## TiWAl6 in C2/m, In substituting for Al (next to 8 Al, 2 Ti and 2 W), 1 in 18
r2SCAN results
density of states within about 0.4 eV of the Fermi level: 0.255 states/eV per atom